Zr<sub>3</sub>Fe<sub>4</sub>Sb<sub>2</sub> (P-62m) (external pressure of 1.5 GPa) was studied in DFT-PBEsol, where its volume per atom equals 16.2 Å^3/atom.